First-principles data

1. ZrRh8Sb2 (0 0 1) surface [Immm], 6.1 Å film: HSEsol DOS near EF (about ±0.2 eV) 0.765 states/eV per atom
2. TaWAu [P4/nmm], (100) surface, 8.2 Å film: r2SCAN+SOC DOS near EF (about ±0.2 eV) 0.674 states/eV per atom
3. Pt3AgCu8, slab cut parallel to the (001) plane, about 13 Å thick ({111} on the underlying cubic axes), with Ni for the outermost Cu: HISS (remark: doubtful: the cells may differ in a second way, such as a distortion that only some of them made, so their differences needn't come from the stated change) DOS near EF (about ±0.2 eV) 0.201 states/eV per atom
4. HfTaVC2 [R3m]: GGA-PBEsol DOS near EF (about ±0.2 eV) 0.448 states/eV per atom
5. V2Mo3Cr4 (10-10) surface [P-3m1], 10.9 Å film: r2SCAN meta-GGA DOS near EF (about ±0.2 eV) 0.682 states/eV per atom
6. RhPt2Al3 (1 1 0) surface [P4/mmm], 10.3 Å film: r2SCAN+SOC DOS near EF (about ±0.2 eV) 0.300 states/eV per atom
7. LaSnSe [P4/nmm], (100) surface, 16.7 Å film: DFT-LDA (remark: doubtful) DOS near EF (about ±0.2 eV) 0.442 states/eV per atom
8. BaRuPF (1 0 1) surface [P4/nmm], 11.2 Å film: r2SCAN meta-GGA DOS near EF (about ±0.2 eV) 0.291 states/eV per atom
9. Hf2Co3Al (10-10) surface [P6_3/mmc], 13.0 Å film: AM05 DOS near EF (about ±0.2 eV) 0.952 states/eV per atom
10. V3WRu2, (010) film, about 13 Å thick ({110} on the underlying cubic axes), with Mn for the outermost Ru: r2SCAN meta-GGA DOS near EF (about ±0.2 eV) 0.716 states/eV per atom
11. Mn2VS4 [C2/m]: GGA-PBEsol DOS near EF (about ±0.2 eV) 0.740 states/eV per atom, spin polarization near EF -38.35 %, Hill-averaged shear modulus GH 60.73 GPa, Hill Young's modulus EH 146.6 GPa, maximum atom-resolved spin moment 2.045 μ_B, Poisson's ratio νH in the Hill approximation 0.207
12. Fe4CoAl (1 0 1) surface [P4/mmm], 10.7 Å film: GGA-PBEsol DOS near EF (about ±0.2 eV) 0.875 states/eV per atom, spin polarization near EF -33.75 %, maximum atom-resolved spin moment 2.897 μ_B
13. VRuRhZn (1 1 0) surface [F-43m], 6.3 Å film: HISS+SOC DOS near EF (about ±0.2 eV) 0.474 states/eV per atom
14. LuAg4 (1 0 1) surface [I4/m], 10.5 Å film: BEEF-vdW (remark: doubtful) DOS near EF (about ±0.2 eV) 0.478 states/eV per atom
15. ordered YPt2In0.5Ga0.5 [P-3m1]: r2SCAN+D3(BJ) DOS near EF (about ±0.2 eV) 0.491 states/eV per atom
16. VPtS4 [C2/m], isolated sheet, 2 layers: r2SCAN+rVV10 DOS near EF (about ±0.2 eV) 0.226 states/eV per atom, spin polarization near EF 59.11 %, maximum atom-resolved spin moment 1.134 μ_B
17. FeCoSb4 [P2/m], (110) surface, 8.4 Å film: DFT-LDA (remark: doubtful) DOS near EF (about ±0.2 eV) 0.851 states/eV per atom, spin polarization near EF -1.23 %, maximum atom-resolved spin moment 1.069 μ_B
18. MoCo5Pt6 (0 0 1) surface [Immm], 11.3 Å film: GGA-PBEsol DOS near EF (about ±0.2 eV) 1.256 states/eV per atom, spin polarization near EF -57.85 %, maximum atom-resolved spin moment 1.881 μ_B
19. Y6C2NTe3, slab cut parallel to the (010) plane, about 11 Å thick ({11-20} on the underlying hexagonal axes): r2SCAN meta-GGA DOS near EF (about ±0.2 eV) 0.384 states/eV per atom
20. MoCo2Al (1 1 0) surface [Fm-3m], 6.2 Å film: r2SCAN meta-GGA DOS near EF (about ±0.2 eV) 0.814 states/eV per atom, spin polarization near EF 5.16 %, maximum atom-resolved spin moment 1.385 μ_B
21. HfFeB4 [Cmmm], (010) surface, 9.0 Å film: r2SCAN meta-GGA DOS near EF (about ±0.2 eV) 0.293 states/eV per atom
22. Hf2ZnC [R-3m], (11-20) surface, 6.5 Å film: SG4 DOS near EF (about ±0.2 eV) 0.746 states/eV per atom
23. MgZr2, slab cut parallel to the (10-11) plane, about 14 Å thick, with Ca for the outermost Mg: GGA-PBEsol DOS near EF (about ±0.2 eV) 1.104 states/eV per atom
24. NiNbO4 [C2/m], (001) surface, 12.2 Å film: HSE06 hybrid DFT DOS near EF (about ±0.2 eV) 0.046 states/eV per atom, spin polarization near EF 100 %, maximum atom-resolved spin moment 1.342 μ_B
25. Ti4MnRh3 [P4/mmm], (110) surface, 6.3 Å film: GGA-PBEsol DOS near EF (about ±0.2 eV) 1.044 states/eV per atom
26. Hf2Au8Zn (0 0 1) surface [Immm], 6.3 Å film: r2SCAN meta-GGA DOS near EF (about ±0.2 eV) 0.268 states/eV per atom
27. LaRhNiSnAs (1 0 1) surface [P4/nmm], 11.9 Å film: HSE06 hybrid DFT DOS near EF (about ±0.2 eV) 0.451 states/eV per atom
28. Nb8Ir [Fmmm]: GGA-PBEsol DOS near EF (about ±0.2 eV) 0.811 states/eV per atom, Hill-averaged shear modulus GH 70.60 GPa, Hill Young's modulus EH 190.1 GPa, Poisson's ratio νH in the Hill approximation 0.346, vL (polycrystal) 5.439 km/s, speed of sound (shear waves, polycrystal) 2.636 km/s
29. MgTi [P4/nmm]: rVV10 DOS near EF (about ±0.2 eV) 0.603 states/eV per atom, mean Fermi velocity ⟨vF⟩ 2.870 10⁵ m/s
30. ordered ScTe0.5Se0.5 (10-10) surface [R-3m], 11.4 Å film: r2SCAN meta-GGA DOS near EF (about ±0.2 eV) 0.704 states/eV per atom
31. delafossite PdCoO2 (11-20) surface, 5.6 Å film: GGA-PBEsol DOS near EF (about ±0.2 eV) 0.662 states/eV per atom, spin polarization near EF -37.32 %, maximum atom-resolved spin moment 1.389 μ_B
32. SnGeSe3 [P-31m], isolated sheet, 2 layers: rev-vdW-DF2 DOS near EF (about ±0.2 eV) 0.466 states/eV per atom